Calculated properties

We ran ωB97X-D3(BJ) on the product complex of the gas-phase ligand exchange Mo(N(CH3)2)4 + AlH3 → MoH(N(CH3)2)3 + AlH2(N(CH3)2) (singlet state) and found that its entropy change from the isolated reactants at 298 K and 1 bar is -172.4 J/(mol K), its d(N–Al) of the additional bond between the reactants is 1.91 Å, its bond order (Mayer) of the additional N···Al bonding interaction between the reactants is 0.67 and its total Hirshfeld charge of the reactant 1 fragment is 0.22 e.
When an intermediate of the gas-phase ligand exchange Ir(Me-amd)(CO)2 + AlCl3 → IrCl(CO)2 + Al(Me-amd)Cl2 (singlet, with both the old and the new bonds; Me-amd: N,N'-dimethylacetamidinate) is calculated with ωB97X-D3(BJ), the entropy change from the isolated reactants at 298 K and 1 bar is -197.2 J/(mol K), the d(Ir–Al) of the additional bond between the reactants is 2.93 Å, the bond order (Mayer) of the additional Ir···Al bonding interaction between the reactants is 0.15 and the total Hirshfeld charge of the reactant 1 fragment is 0.21 e.
When an intermediate in the gas-phase exchange of ligands between Ir(CH₃)₃F₃ and Al(CH₃)₃ to give Ir(CH₃)₄F₂ and Al(CH₃)₂F (doublet, whose only reacting bonds are the old Al-C and the new Al-F, off the path) is calculated with ωB97X-D3(BJ), the entropy change from the isolated reactants at 298 K and 1 bar is -141.2 J/(mol K), the total Hirshfeld charge of the reactant 1 fragment is -0.27 e and the total spin population on the atoms of the first reactant is 0.01.
When an intermediate of the gas-phase ligand exchange Co(Me-amd)2 + Al(CH3)3 → Co(Me-amd)(CH3) + Al(Me-amd)(CH3)2 (quartet, with both the old and the new bonds; Me-amd: N,N'-dimethylacetamidinate) is calculated with ωB97X-D3(BJ), the entropy change from the isolated reactants at 298 K and 1 bar is -202.5 J/(mol K), the d(Co–Al) of the additional bond between the reactants is 2.53 Å, the bond order (Mayer) of the additional Co···Al bonding interaction between the reactants is 0.22, the d(Co–C) of the additional bond between the reactants is 2.48 Å, the bond order (Mayer) of the additional Co···C bonding interaction between the reactants is 0.22 and the total Hirshfeld charge of the reactant 1 fragment is 0.10 e.
When the reactant complex of the gas-phase ligand exchange Rh(EtCp)(cod) + AlH3 → RhH(cod) + AlH2(EtCp) (singlet; cod: 1,5-cyclooctadiene) is calculated with ωB97X-D3(BJ), the entropy change from the isolated reactants at 298 K and 1 bar is -165.2 J/(mol K), the d(Rh–Al) of the additional bond between the reactants is 2.77 Å, the bond order (Mayer) of the additional Rh···Al bonding interaction between the reactants is 0.32 and the total Hirshfeld charge of the reactant 1 fragment is 0.36 e.
When the reactant complex of the gas-phase ligand exchange Ru(EtCp)(dmpd) + AlCl3 → Ru(dmpd)Cl + Al(EtCp)Cl2 (singlet; dmpd: 2,4-dimethylpentadienyl) is calculated with ωB97X-D3(BJ), the entropy change from the isolated reactants at 298 K and 1 bar is -190.1 J/(mol K), the d(Ru–Al) of the additional bond between the reactants is 2.60 Å, the bond order (Mayer) of the additional Ru···Al bonding interaction between the reactants is 0.35, the d(C–Al) of the shorter extra bond linking the two reactants is 2.64 Å, the Mayer bond order of the shorter additional C-Al bond between the two reactants is 0.14 and the d(C–Al) of the longer extra bond linking the two reactants is 2.65 Å.
When the product complex of the gas-phase ligand exchange Ni(CH2CHCH2)Cp + SiH2I2 → NiCpI + SiH2ICH2CHCH2 (singlet state) is calculated with ωB97X-D3(BJ), the entropy change from the isolated reactants at 298 K and 1 bar is -183.9 J/(mol K) and the total Hirshfeld charge of the reactant 1 fragment is 0.19 e.
When the product adduct of the vapor-phase abstraction step RuF₅ + CH₃ → RuF₄ + CH₃F (quintet) is calculated with ωB97X-D3(BJ), the entropy change from the isolated reactants at 298 K and 1 bar is -113.2 J/(mol K), the total Hirshfeld charge of the reactant 1 fragment is -0.23 e and the total spin population on the atoms of the first reactant is 3.99.
When the prereaction complex for the ligand exchange WH₂(O)Cl₂(g) + AlH₃(g) → WH₃(O)Cl(g) + AlH₂Cl(g) (singlet state) is calculated with ωB97X-D3(BJ), the entropy change from the isolated reactants at 298 K and 1 bar is -155.2 J/(mol K), the d(W–Al) of the additional bond between the reactants is 2.78 Å, the bond order (Mayer) of the additional W···Al bonding interaction between the reactants is 0.27, the d(O–Al) of the additional bond between the reactants is 1.85 Å, the bond order (Mayer) of the additional O···Al bonding interaction between the reactants is 0.68 and the total Hirshfeld charge of the reactant 1 fragment is -0.07 e.
We ran ωB97X-D3(BJ) on the reactant complex of the gas-phase reaction MoCp2 + Si(OH)(CH3)(OSiH3)2 → MoH(OSi(CH3)(OSiH3)2)Cp2 (triplet; second reactant: a molecular model of a silanol beside a methyl; surface modeled: a low-k organosilicate) and found that its entropy change from the isolated reactants at 298 K and 1 bar is -184.4 J/(mol K), its total Hirshfeld charge of the reactant 1 fragment is 0.08 e and its total spin population on the atoms of the first reactant is 1.96.
We ran ωB97X-D3(BJ) on an intermediate in the gas-phase exchange of ligands between WH₃F₃ and AlH₃ to give WH₄F₂ and AlH₂F (singlet state, old and new bonds both present) and found that its entropy change from the isolated reactants at 298 K and 1 bar is -159.8 J/(mol K), its d(W–Al) of the additional bond between the reactants is 2.93 Å, its bond order (Mayer) of the additional W···Al bonding interaction between the reactants is 0.17 and its total Hirshfeld charge of the reactant 1 fragment is 0.01 e.
We ran ωB97X-D3(BJ) on the pre-reactive complex for the protonolysis reaction Mo(OH)₃Cl + H₂O → Mo(OH)₄ + HCl in the gas phase (spin multiplicity 3) and found that its entropy change from the isolated reactants at 298 K and 1 bar is -127.5 J/(mol K), its total Hirshfeld charge of the reactant 1 fragment is -0.20 e and its total spin population on the atoms of the first reactant is 1.96.
When an intermediate of the gas-phase ligand exchange Ti(CH3)2Cp2 + AlCl3 → Ti(CH3)2CpCl + AlCpCl2 (singlet, with both the old and the new bonds) is calculated with ωB97X-D3(BJ), the entropy change from the isolated reactants at 298 K and 1 bar is -171.6 J/(mol K) and the total Hirshfeld charge of the reactant 1 fragment is 0.19 e.
We ran ωB97X-D3(BJ) on the reactant complex of the gas-phase protolysis TaH3Cp2 + HI → TaH3CpI + CpH (singlet state) and found that its entropy change from the isolated reactants at 298 K and 1 bar is -136.7 J/(mol K) and its total Hirshfeld charge of the reactant 1 fragment is 0.10 e.
When the reactant complex of the gas-phase protolysis Ti(N(CH3)2)2Cl2 + CH3OH → Ti(N(CH3)2)(CH3O)Cl2 + HN(CH3)2 (singlet state) is calculated with ωB97X-D3(BJ), the entropy change from the isolated reactants at 298 K and 1 bar is -168.1 J/(mol K) and the total Hirshfeld charge of the reactant 1 fragment is -0.17 e.
We ran ωB97X-D3(BJ) on the Nb(C₂H₅)(CH₃O)₄···Zn(C₂H₅)(CH₃O) product complex formed by gas-phase ligand exchange between Nb(CH₃O)₅ and Zn(C₂H₅)₂ (singlet state) and found that its entropy change from the isolated reactants at 298 K and 1 bar is -218.2 J/(mol K), its d(O–Zn) of the shorter extra bond linking the two reactants is 2.06 Å, its Mayer bond order of the shorter additional O-Zn bond between the two reactants is 0.30, its d(O–Zn) of the longer extra bond linking the two reactants is 2.11 Å, its O–Zn Mayer bond order (longer extra bond linking the reactants) is 0.26 and its total Hirshfeld charge of the reactant 1 fragment is 0.00 e.